DFT results

compound  symmetry  case  functional  remark  electron band mass [m0]
FePb$_2$C$_6$N$_6$  P$\bar{3}$, #147  -  LDA  -  1.41
GaSiGe$_2$C$_3$N  Pm, #6  -  HISS+SOC  -  0.36
Rb$_4$CuAu$_3$O$_8$  Cm, #8  at a pressure of 1 GPa  r2SCAN  -  2.46
C4H5N3O5  P-1  -3.6% biaxial strain in the (001) plane, other dimensions held  SOGGA  doubtful  7.38
NaHg2GaSe3S  Cm  -  LDA  -  0.07
Sr$_2$Cu$_2$Cr$_2$TeS$_5$  Pm, #6  -  HSEsol  doubtful  0.64
Cs2NaLi2Br5  P1  +3% uniaxial strain along [100]  PBEsol  -  0.37
C$_3$H$_6$Cl$_6$Si$_3$  P$\bar{1}$, #2  at a pressure of 2 GPa  r2SCAN+D3(BJ)  doubtful  1.94
C$_6$H$_6$I$_2$N$_2$O  P$\bar{1}$, #2  -  rVV10  doubtful  3.11
Ta$_2$Co$_2$AlAs  I$\bar{4}$2d, #122  -  PBEsol  doubtful  1.31
LuAlH$_4$F$_2$  I4/mmm, #139  -  HSE06  -  0.70
MgHg$_2$Be$_2$Te$_5$  I$\bar{4}$m2, #119  -  r2SCAN  -  0.12
C$_{26}$H$_8$Br$_2$F$_{14}$N$_2$O$_4$  P$\bar{1}$, #2  -  HISS+SOC  doubtful  3.34
KAgHgS$_2$  C2/m, #12  under biaxial strain of +3% in the (010) plane  PBEsol  -  0.16
KTlO  C2/m, #12  +1.6% [100] uniaxial strain  PBEsol  -  0.39
C4F6  R-3m  -  r2SCAN+D3(BJ)  doubtful  8.44
C$_3$H$_3$BrO$_2$  Cmc2$_1$, #36  at a pressure of 3 GPa  rVV10  doubtful  2.34
carbon dioxide-I  -  +3% [110] uniaxial strain  r2SCAN+D3(BJ)  -  0.70
SrBiSbB$_2$O$_7$  R3, #146  -  SCAN  -  0.59
dimagnesium titanate  P4$_3$22, #95  -  PBEsol  doubtful  4.75
SrHOBr  P6$_3$mc, #186  -  MGGAC  -  0.40
Ba3PbO4  Cmmm  -  MGGAC  doubtful  0.68
K$_2$LiGaF$_6$  Fm$\bar{3}$m, #225  -  PBEsol  -  0.66
In$_4$Ga$_2$Se$_5$S  P3m1, #156  at a pressure of 2 GPa  vdW-DF  -  0.10
CdHgSi$_2$P$_4$  I$\bar{4}$, #82  lattice parameters set to MgHgSi$_2$P$_4$ values  LDA  -  0.32
Cs$_4$WO$_5$  I4, #79  -  r2SCAN  -  0.55
RbLiH$_2$Br$_2$Cl$_2$  C2, #5  +1.2% [010] uniaxial strain  HSE06  -  0.44
Sr$_2$VO$_3$  C2/m, #12  -  PBEsol  -  0.94
Y$_2$SiMoO$_8$  I$\bar{4}$, #82  -  PBEsol  -  2.46
CaSnC$_2$O$_6$  R$\bar{3}$, #148  under biaxial strain of -1.5% in the (0001) plane  PBEsol  -  1.09
Mg$_3$Be$_2$Se$_4$Te  Imm2, #44  -  PBEsol  -  0.41
monoclinic nickel(II) tungstate  -  +4.5% [010] uniaxial strain  r2SCAN  -  1.13